gas-phase dissociation GaCl2(NMe2)⁺ → GaCl(NMe2)⁺ + Cl
functional: ωB97M-V//ωB97X-D3(BJ)
remark: not checked against measurements
dissociation energy at 0 K: 3.22 eV

oxidative addition reaction [Ir(acac)] + CH3OH → [IrH(CH3O)(acac)] in the gas phase, acac: acetylacetonate
functional: r²SCAN-D4//ωB97X-D3(BJ)
remark: the same calculation in ωB97M-V missed its lab check on activation energies
Δ‡H at 298 K (singlet PES, referenced to separated reactants): -89.4 kJ mol⁻¹